Simulation summary

Calculations on the reaction N-Si(SiCl3)(NH2)2* + NH3 → N-Si(NH2)3* + SiHCl3 (co-reactant's ligand exchange; following N-H* + Si2Cl6 → N-Si(SiCl3)Cl2* + HCl and then N-Si(SiCl3)Cl2* + NH3 → N-Si(SiCl3)Cl(NH2)* + HCl and then N-Si(SiCl3)Cl(NH2)* + NH3 → N-Si(SiCl3)(NH2)2* + HCl; the grafted Si is bonded to one NH of the surface; SiCl3 = trichlorosilyl) on β-Si3N4(0001) terminated with 6.0 NH2 and 6.0 NH groups per nm² (in-plane supercell area of 1.50 nm²) with HSE06-D3(BJ)//r2SCAN+rVV10 yield a theoretical E_gap (thin slab, incl. surface states, before reaction) of 4.40 eV, an E_HOMO (slab, vs. vacuum, before reaction) of -5.59 eV, an E_LUMO − E_vac of the slab before reaction of -1.18 eV, a theoretical electronic gap of the thin slab model with its surface states following the reaction and release of any volatile product of 4.14 eV, a position of the slab's highest filled level on the vacuum scale following the reaction and release of any volatile product of -5.00 eV and a lowest unoccupied energy level of the product slab with respect to vacuum, without any gaseous by-product of -0.86 eV.
With r2SCAN+rVV10, we obtain for the reaction Si-H + HCl → Si-Cl + H2 of one molecule with one Si-H bond in hydrogenated amorphous silicon, with 10% H (modelled as H12Si108) (at one 1.49 Å bond picked for a low transition state, with the attacked Si bonded to H at 1.49, Si at 2.40, Si at 2.44 and Si at 2.47 Å, and the leaving H to 1 Si, with the molecule beside it, before it reacts) (remark: a learned potential made the glass) a net Bader charge of the silicon atom under attack of 0.60 e, a Bader charge on the leaving H atom of -0.63 e, a Bader charge q of the Cl from the incoming molecule of -0.38 e and a Bader charge on the transferred H atom of 0.33 e.